Calculated properties

- Si2CN4 (Aea2, No. 41), Cu_{Si} center: r2SCAN with HSE06 band edges (remark: this method missed its lab check on levels) no-phonon line energy for electron trapping by the defect in charge state -1 3.13 eV, lattice relaxation energy for electron capture by the -1 charge state 0.60 eV, mean phonon energy ħω for electron capture at q = -1 106 meV, classical NMP barrier (e⁻ capture, initial charge state -1) 2.66 eV, photoluminescence linewidth at 300 K for recombination of a conduction-band electron with the defect in charge state -1 0.60 eV
- gaseous Sn(OH)(iPr-amd), name: (N,N'-diisopropylacetamidinato)(hydroxo)tin: binary-encounter-Bethe (BEB) theory on G0W0 levels//ωB97X-D3(BJ) (remark: this method missed its lab check) maximum total electron ionization cross section σ_max 33.3 Å²
- substrate-free Hf0.5Zr0.5O2 film 6 cation layers thick, cut parallel to the (101) plane of the tetragonal P42/nmc crystal, (hkl) relative to a 3.6 Å × 3.6 Å × 5.2 Å cell, planes alternately Hf and Zr, adsorbate-free, 1 Mg on Hf sites with 1 V_O per 45 Å² cell, dopants one cation layer below the surface: one-shot HSE06 on r2SCAN+rVV10 orbitals and geometries (remark: not checked against measurements; the doped film is only metastable; the k-mesh can miss a band edge) IP (surface near the dopants) 6.88 eV, ionisation potential of the surface furthest from the dopants 7.89 eV, E_vac − E_CBM at the surface near the dopants 1.40 eV, electron affinity (E_vac − EC), far face 2.41 eV, calculated E_gap (counting any surface states) 5.5 eV
- amorphous In-Ga-Zn-O (In:Ga:Zn = 3:2:1), In atom (with a share of the trapped electrons; neighbours O at 2.11, 2.13, 2.14, 2.16 and 2.46 Å; nearest metal In at 2.96 Å; 2.21 Å from the defect) at an O vacancy with one H 2.0 Å away (charge -1; as H on metal; the missing O was bonded to 3 In and 1 Ga; the metals nearest to the vacant site are Ga at 1.8 Å, In at 1.8 Å, In at 2.2 Å, In at 2.4 Å and Ga at 3.8 Å): r2SCAN (remark: a learned potential made the glass; it may ionize in a larger cell; metals trap two of the electrons, and in HSE06 such forms are almost never as stable as charge +1) Δns in the atomic sphere relative to the same atom without the defect 0.06
- Ba-doped tetragonal (P42/nmc) Hf0.5Zr0.5O2 with Ba on 6.25% of cation sites and compensating vacancies on 3.12% of O sites, on a (001) polar-phase template at 0% epitaxial strain, in its own energetically favored orientation, one Hf15Zr15Ba2O62 quasirandom configuration: r2SCAN+rVV10 (remark: this method missed its lab check; the tetragonal cell is distorted, and is tetragonal only on average) energy difference from the polar Pca2_1 film, E − E_film(Pca2_1) 15.8 meV per formula unit
- H-decorated V_S near the interface of h-BN on 1L MoS2, 1.5 Å from interface 1, on the MoS2 monolayer side: HSE06+D3(BJ) (remark: one site in one model; includes a wider rearrangement of the stack; a broken-symmetry spin state; not checked against measurements) energy released on binding a free H atom, with the defect in charge state -1 both before and after 2.89 eV, energy released on binding a free H atom, Fermi level at the conduction band minimum of monolayer MoS2 2.89 eV
- N(CH3)2 adsorbed on Si-terminated NbSi2(10-12) precovered with 13.7 Si per nm², 1.53 nm² cell: rev-vdW-DF2 (remark: this method missed its lab check on clean surfaces; the surface itself rearranges; the layer rearranges into a higher form than its reference, and a lower one may exist; the layer has a lower arrangement that the search missed) formation energy (gas-phase references: CH4, NH3, H2) 0.84 eV, ΔΔE_ads vs. clean surface (positive = weaker binding) 0.30 eV
- amorphous In-Ga-Zn-O (In:Ga:Zn = 2:3:1), O atom (bonded to 2 In, 1 Ga and 1 Zn at 1.89 to 2.33 Å), pristine structure from quench run 3: r2SCAN with semicore states (remark: such values missed their lab check; a learned potential made the glass) ¹⁷O quadrupole coupling C_Q (eQV_zz/h) 3.04 MHz
- amorphous InGaZnO4 with a surface OH density of 6.9 nm⁻², band of the Ga-F stretch of F bonded to Ga and W (mixed with the Zn-O stretch of OH bonded to two Zn; one mode per cell) at the reacting site before the step O-H* + O-WF5* → (O)2WF4* + HF (earlier: WF6 binds at O-H and loses F as HF), slab model with a cell area of 1.2 nm²: rev-vdW-DF2 (remark: one small patch, and a learned potential made the glass) average length of the stretching bonds 1.968 Å
- SiO2/4H-SiC(1-100), added C atom (bonded to 3 C at 1.48 to 1.56 Å; 1.0 Å into the 4H-SiC from the interface) at interstitial C (charge -1; spin moment 1 μB; 0.9 Å into the 4H-SiC from the interface) in a stack: r2SCAN ΔSCF on HSE06 geometries (remark: atoms' shifts narrowly missed their lab check; one small model of the interface; the mean of any spin-split line; includes a wider rearrangement of the stack; atoms move off their sites; includes a move of the unpaired electrons, which photoemission may not show) C 1s binding energy shift with respect to the average in the interior of defect-free 4H-SiC 0.73 eV
- polar orthorhombic (Pca21) Hf0.5Zr0.5O2 with Ti on 12.5% of the cation sites, clamped to the polar phase's (111) plane at 0% biaxial strain, in its own lowest orientation, one quasi-random Hf14Zr14Ti4O64 cell: r2SCAN (remark: not checked against measurements) energy difference from the polar Pca2_1 film, E − E_film(Pca2_1) 0.0 meV per formula unit
- GaAs, Au_{Ga} center, charge 0, spin 1, about C3v symmetry, nucleus: As with 4 Ga at 2.45 Å, 6.26 Å from the atom with the most spin, mean of 3 alike: r2SCAN on HSE06 geometries (remark: the ground state is unsure; sensitive to the k-mesh; the isotropic part lacks core polarization; in a test radical the isotropic part was over 25% off the all-electron value) isotropic part of the ⁷⁵As hyperfine interaction 7.43 MHz, b(⁷⁵As) (anisotropic hf term, A∥ = a + 2b) 4.36 MHz
- low-cristobalite SiO2 (101) facet terminated by single silanols at 4.9/nm², I atom (in I2Sb; bonded to Sb; one of 2 alike) of the adsorbed product of the step O-H* + SbI3 → O-SbI2* + HI, adsorbed at a surface density of 0.61 × 10¹⁴ per cm²: PBEsol ΔSCF on r2SCAN+rVV10 geometries (remark: not checked against measurements; the product may have lower forms; less sure, as electrons probably drifted into a level that the hole pulls down) chemical shift ΔEb of the iodine 3d5/2 binding energy relative to iodine bonded to antimony in SbI3 vapour -0.69 eV
- reaction RuCp2* → Ru(cyclo[CCHCHCHCH])(Cp)* + H* on Ru(0001) precovered with 3.8 CO per nm², periodic surface cell of 1.59 square nanometres: r2SCAN+rVV10//rev-vdW-DF2 (remark: the same calculation in rev-vdW-DF2 missed its lab check on clean surfaces' barriers) reaction barrier measured from the adsorbed reactant 0.37 eV, transition-state energy relative to that on the clean surface, both referenced to the gas phase -0.26 eV
- CuAu-I ordered InGaAs2 (P-4m2, No. 115), Te_{As}-C_{As} associate, 0 charge state, (001) monolayer superlattice of In and Ga planes approximating the largely random alloy: r2SCAN (remark: such values missed their lab check; one k-point can split like atoms by about 0.3 eV) As 3d ΔBE (initial state, defective minus perfect crystal, 2-atom average at 3.3 Å from the defect center) 0.01 eV, As 3d ΔBE (initial state, defective minus perfect crystal, 2-atom average at 5.2 Å from the defect center) -0.11 eV, As 3d ΔBE (initial state, defective minus perfect crystal, 2-atom average at 5.4 Å from the defect center) 0.10 eV, initial-state As 3d BE shift vs. pristine bulk (one atom, 6.0 Å from defect center) -0.12 eV
- CHNH2* dissociating to CNH2* + H* on Al/Cu-terminated θ-CuAl2(101): rev-vdW-DF2 (remark: not checked against measurements) ΔEr (each adsorbed species calculated separately) 0.44 eV
- SiHI3* → SiI3* + H* on Si-terminated ZrSi2(021) (c < a < b): harmonic transition-state theory on optB88-vdW//rev-vdW-DF2 (remark: the same calculation in rev-vdW-DF2 missed its lab check on barriers; the path may rise further; only an estimate, as no saddle converged) log10(k1/s⁻¹), forward step, T = 200 °C 11.5, log10(k1/s⁻¹), forward step, T = 300 °C 11.6, log10(k1/s⁻¹), forward step, T = 400 °C 11.8, log10 of the reverse rate constant in s⁻¹ at 300 °C, per site at unit coverages 0.6, log10 of the reaction probability per gas-surface collision at 300 °C 0.0
- interstitial Cl in amorphous In-Ga-Zn oxide (In:Ga:Zn = 2:1:1), charge -1, as a chloride ion, with Cl bonded to Zn at 2.42 Å, In at 2.55 Å, Zn at 2.69 Å: r2SCAN (remark: a learned potential made the glass) highest harmonic vibrational frequency of the defect atoms (host fixed) 258 cm⁻¹, Bader effective charge of that Cl -0.66 e
- hydroxylated wurtzite ZnO(10-10), with 3.0 terminal OH, 3.0 bridging OH and 3.0 H2O per nm², etch step *Zn + *OH + HF(g) → *Zn-F + H2O(g) (HF turning OH into H2O), lateral cell size: 1.34 nm²: rev-vdW-DF2//r2SCAN+rVV10 (remark: not checked against measurements) energy of adsorption before reaction (negative = favourable) -0.80 eV, E_rxn (non-interacting products minus non-interacting reactants) -0.29 eV, ΔE_rxn from isolated reactants to adsorbed products (before desorption) -0.96 eV, desorption energy E_des of the volatile product 0.67 eV
- Si, Mn_{i}-Ga_{Si} associate, charge 0, spin 2, about Cs symmetry, nucleus: Si with 3 Si at 2.34 to 2.39 Å, 1 Ga at 2.45 Å and 1 Mn at 2.77 Å, 2.77 Å from the atom with the most spin: HSE06 (remark: the isotropic part lacks core polarization) ²⁹Si isotropic hyperfine coupling constant -6.22 MHz, ²⁹Si anisotropic HFCC A_aniso (A∥ = A_iso + 2A_aniso) -0.81 MHz
- intermediate complex in the gas-phase insertion reaction of TiF4 with GeH2 forming Ti(GeH2F)F3, singlet state, off-pathway, with both old and new bonds present: PW6B95-D3(BJ)//ωB97X-D3(BJ) (remark: not checked against measurements) enthalpy relative to the separated reactants at 298 K -70.7 kJ mol⁻¹
- wurtzite GaN with 8.33% Zn and 8.33% Sn on the cation sublattice, zero stress, single Ga40Zn4Sn4N48 SQS, lowest-energy unconstrained switching path found, 48 f.u. reversed: PBEsol (remark: not checked against measurements) switching barrier Eb 107.5 meV per formula unit
- Ru_Ti at the coincidence-site interface between C54 TiSi2(001) and bcc-Ta(110), substituting on the most open Ti site, one solute atom per 1.18 nm², matched at 6:15 surface cells, rotated by 10.7°, Ta strained by 1.6% and 0.2%, with a the shortest axis and c the longest: r2SCAN (remark: not checked against measurements; an idealized interface, with no sites tried inside the Ta) segregation energy from substitutional solution in the TiSi2 bulk (negative when the solute is bound) -0.51 eV
- amorphous In-Ga-Zn-O (In:Ga:Zn = 3:1:1), H atom (of a hydroxyl; nearest O at 0.979 and 2.14 Å; its O has Ga at 1.90 Å (which has 4 O), In at 2.25 Å (6 O)) at interstitial H (charge -1; as a hydroxyl; nearest metals Ga at 2.5 Å, In at 2.6 Å, In at 2.6 Å, Ga at 2.6 Å and In at 3.1 Å): HSE06 on r2SCAN geometries (remark: such values missed their lab check, which had only other elements; a learned potential made the glass; metals trap two of the electrons, and in HSE06 such forms are almost never as stable as charge +1) ²H QCC (C_Q) 0.255 MHz, quadrupolar asymmetry parameter ηQ 0.07
- gaseous NiMe2(tmeda), name: dimethyl(tetramethylethylenediamine)nickel: r2SCAN-D4//ωB97X-D3(BJ) (remark: not checked against measurements) VIE 5.79 eV, adiabatic IE 5.63 eV, EA_ad (anion is a loosely bound fragment complex) -0.30 eV, negative-ion vertical detachment energy (ion made up of loosely held fragments) 1.77 eV
- hydroxylated hexagonal La2O3(0001) (10.0 OH/nm²), C atom (in C8H20N2OTa; bonded to 3 H and C; one of 5 alike) of the adsorbed product of the step O-Ta(NtBu)(NEt2)2* + H2O → O-Ta(NtBu)(NEt2)(OH)* + HNEt2 (earlier: Ta(NtBu)(NEt2)3 binds at O-H and loses NEt2 as HNEt2), adsorbed at a surface density of 0.83 × 10¹⁴ per cm²: PBEsol ΔSCF on r2SCAN+rVV10 geometries (remark: its lab check passed, but had no case like this; one of several forms of this termination; the surface is metastable, as it has a lower form; the product may have lower forms; a little less sure, as it converged slowly) C 1s core ionization energy (relative to the vacuum level of the surface with no adsorbate, calibrated using one experimental peak) 288.34 eV
- bare W(110), Cl atom (bonded to Si) of intact adsorbed Si(nPr)Cl3, coverage 0.88 per nm²: r2SCAN ΔSCF on r2SCAN+rVV10 geometries (remark: not checked against measurements; at best metastable, as a reacted form is lower; a charge-transfer final state, so the main line may lie higher) core-level Cl 2p3/2 binding-energy shift (relative to Cl bonded to Si in gaseous Si(nPr)Cl3, after adding the adsorbate-free surface's work function) -0.51 eV, final-state (screening) part of the Cl 2p3/2 shift (relative to Cl bonded to Si in gaseous Si(nPr)Cl3, after adding the adsorbate-free surface's work function) -1.78 eV
- h-BN (P63/mmc, No. 194), N_{B}-Mg_{B} associate, at the measured lattice, charge +1, atom: Mg with 4 N at 1.88 to 2.16 Å, part of the defect: r2SCAN ΔSCF (remark: such values missed their lab check, which had only other elements; the frozen core may make Mg's shifts 10 to 20% too large) Mg 2p core-level binding energy shift relative to substitutional Mg on the B site in charge state -1 2.66 eV, Mg 2p BE shift due to initial-state effects, relative to the Mg-on-B defect at q = -1 2.64 eV, final-state component of the Mg 2p CLS (vs. Mg_B with q = -1) 0.02 eV
- added nitrogen atom in amorphous TaC, average over simulation cells, zero-point energy not included: r2SCAN (remark: not checked against measurements; the glass itself settled at a site, which makes this unsure; a cell of the glass isn't fully settled; a most stable site has a host atom moved to another place, and a lower one may have been missed; a site's energy may be too low, if the glass itself settled; a learned potential made the glass) dissolution energy per atom from gaseous N2 at the most stable site -1.94 eV
- H2O2 on fluorinated cubic bixbyite In2O3(111) with F_br at 3.4 nm⁻², adsorbed as the whole molecule, 0.56 per square nanometre: HSE06-D3//r2SCAN+rVV10 (remark: not checked against measurements) adsorbate binding energy Eb (more negative = stronger binding) -1.27 eV
- amorphous indium gallium oxide with an atomic In:Ga ratio of 3:1, Ga atom (bonded to 5 O at 1.86 to 2.00 Å), pristine structure from quench run 6: LAK on r2SCAN geometries (remark: such values missed their lab check; a learned potential made the glass; the sign means little, as η is near 1) ⁷¹Ga quadrupole coupling C_Q (eQV_zz/h) -21.4 MHz
- amorphous In-Ga-Zn-O (In:Ga:Zn = 1:3:6), Ga atom (bonded to 3 O and 1 H; to 4 O without the defect; 1.70 Å from the defect) at an O vacancy holding two H (charge +2; as one H on metal and a hydroxyl; the missing O was bonded to 2 Ga and 1 Zn; nearest metals Ga at 1.8 Å, Ga at 1.9 Å, Zn at 2.6 Å, Zn at 3.2 Å and Ga at 3.4 Å): r2SCAN (remark: not checked against measurements; a learned potential made the glass; without the cell's charged background, about 0.2 eV higher per unit of positive charge; with the core hole its sign may differ) Ga 1s XPS binding energy shift (initial-state approximation) referenced to the mean of all Ga sites in the defect-free film 0.79 eV, initial-state ΔBE(Ga 1s) vs. the same atom without the defect 0.72 eV